LDA predicts that the GaBP2(11-20) surface (space group P3m1, #156) (7.0 Å thick) has a valence band maximum below the vacuum level of 5.54 eV.

LDA gives the chalcopyrite BeGeN2(110) surface (8.9 Å thick) a valence band maximum below the vacuum level of 6.24 eV.